formula, method, remark, result
gaseous TaH3, PBE0-D3(BJ), spin-orbit coupling is treated only roughly, "smallest Ta-H interatomic distance, central atom to ligand 1.768 Å; d_max(Ta-H), center to ligand 1.788 Å; intrinsic atomic orbital charge on the central Ta 0.91 e; QTAIM charge on the central Ta 1.52 e"
gaseous [TaH5]2, PBE0-D3(BJ), -, "smallest Ta-H interatomic distance, central atom to ligand 1.755 Å; d_max(Ta-H), center to ligand 1.922 Å; intrinsic atomic orbital charge on the central Ta 1.05 e; QTAIM charge on the central Ta 2.17 e; M–M distance, where M is the central atom 2.872 Å"
gaseous TaH2, PBE0-D3(BJ), -, "smallest Ta-H interatomic distance, central atom to ligand 1.771 Å; d_max(Ta-H), center to ligand 1.781 Å; intrinsic atomic orbital charge on the central Ta 0.60 e; QTAIM charge on the central Ta 1.01 e"